Computed values

[HSE06] HfO2 in the polar orthorhombic Pca2_1 structure with La replacing 3.12% and Y replacing 3.12% of the cations, charge-balanced by vacancies on 1.56% of the O sites, relaxed lattice parameters and positions (zero stress), one Hf30LaYO63 SQS, no configurational averaging (remark: not checked against measurements): Hill average of the bulk modulus, K_H = 207 GPa, polycrystalline shear modulus in the Hill approximation = 109 GPa
[r2SCAN] α-quartz SiO2 [No. 154], C dopant on a Si site adjacent to a K interstitial (C_{Si}–K_{i}), ground-state configuration in each charge state (remark: not checked against measurements): Ω_rel at q = 0 = 32.1 Å^3
[r2SCAN] amorphous mixed oxide of indium, gallium and zinc in the atomic proportions 3:1:1, In atom (bonded to 5 O; 2.62 Å from the defect) at interstitial H (charge +1; as a hydroxyl; nearest metals In at 2.4 Å, Zn at 2.5 Å, Zn at 2.6 Å, In at 2.6 Å and In at 2.6 Å) (remark: such values missed their lab check, which had only other elements; a learned potential made the glass): C_Q (e²qQ/h) of ¹¹⁵In = -275 MHz, quadrupolar asymmetry = 0.20
[optB88-vdW//rev-vdW-DF2] AlCpCl adsorbed on Al/Ru-terminated RuAl(110) (remark: the same calculation in rev-vdW-DF2 missed its lab check; an adsorbate's ring lies on the surface, and has nearly left its metal; some starts fell apart, so it may be short-lived): ΔE_f [Al(s), CH4(g), HCl(g), H2(g) reference] = 1.90 eV